Compound  Symmetry  Method  Remark  ΔH<sub>f</sub> [eV/atom]
monoclinic TaTi<sub>3</sub>Si<sub>3</sub>Ge  Pm  DFT (PBEsol)  -  -0.5
hexagonal ordered W<sub>0.5</sub>Mo<sub>0.5</sub>S<sub>2</sub>  P-6m2  DFT (r2SCAN)  doubtful: it includes the strain energy of another functional's geometry  -1.0